triclinic Ba₄C₂N₄Br₂ICl (P1) was studied in HSE06 hybrid DFT, where its calculated minimum direct energy gap equals 4.995 eV.
PbMn2Cl6 (P-31m) (+2% uniaxial strain along [0001]) was studied in RS-DDH, where its total magnetic moment per atom equals 1.11 μB/atom.
Within r2SCAN meta-GGA, tetragonal Sc₄RuCo (I422) (at 8 GPa) is found to have a V/N of 17.8 Å^3/atom.
Within MACE-MPA-0 (machine-learned potential), tetragonal La₆Sn₃O₂ (I4/mmm) is found to have a V/N of 29.3 Å^3/atom.
Within HSE06 hybrid DFT, tetragonal Ca₃CuN₂O (P4/mmm) (+3% uniaxial strain along [001]) is found to have a DOS within ~0.2 eV of EF of 0.381 states/eV per atom, an energy difference ΔE with respect to the unstrained lattice of 7.862 meV atom⁻¹ and a uniaxial stress σ (positive in tension) of 5.323 GPa.
rhombohedral Zn₂SSe (R3m) (at 3 GPa) was studied in HSE06@PBE, where its calculated minimum direct energy gap equals 2.690 eV.
Within r2SCAN meta-GGA, cubic NbFe₄Rh (F4̄3m) (spins up-up-down-down) is found to have a DOS within ~0.2 eV of EF of 1.187 states/eV per atom and a highest spin moment of any atom of 2.361 μB.
Within r2SCAN meta-GGA, cubic Mn₃Sn (Fm3̄m) (remark: not the ground state) is found to have a DOS within ~0.2 eV of EF of 0.786 states/eV per atom, an average electron speed at the Fermi level of 3.838 10⁵ m/s, a DOS spin polarization near EF of -55.45 %, a highest spin moment of any atom of 3.949 μB and an energy relative to the P63/mmc phase of 110.2 meV atom⁻¹. As measured, Mn3Sn (phase not stated) has an ordered moment of 3 μB (for Mn, approximate, non-collinear 120 degree order).
monoclinic CrAu₄ (C2/m) was studied in MACE-MPA-0 (machine-learned potential), where its formation enthalpy equals 0.03 eV atom⁻¹.
Within TM, WMoO4 (Amm2) (remark: doubtful: it includes the strain energy of another functional's geometry) is found to have a formation enthalpy of -1.93 eV atom⁻¹.
Within TM, tetragonal SnPtO₄ (I4₁md) is found to have a V/N of 11.7 Å^3/atom.
Within HSE06+D3, orthorhombic C₄H₁₆Cl₆N₂Pt (Immm) (at 8 GPa) is found to have a calculated minimum direct energy gap of 3.272 eV.
trigonal PtAuAs₂ (P3̄m1) was studied in r2SCAN meta-GGA, where its calculated energy gap equals 0.00 eV.
trigonal AuCuIn₂Sn₄ (P3m1) was studied in BEEF-vdW, where its formation enthalpy equals 0.03 eV atom⁻¹.
Ba2UAu2S5 (C2/m) was studied in r2SCAN meta-GGA (remark: doubtful: the cell isn't fully relaxed), where its total magnetic moment per atom equals 0.20 μB/atom.
Within rev-vdW-DF2, tetragonal TeBr₄ (I4₁/amd) (remark: doubtful) is found to have a mh* (harmonic average over directions) of 2.486 m_0.